Computed values

GeAt2 in P-3m1 / r2SCAN+rVV10 / shear modulus 11 GPa / Young's modulus 27 GPa
Fe7TaO12 in Cc / DFT-r2SCAN / shear modulus 72 GPa / Young's modulus 192 GPa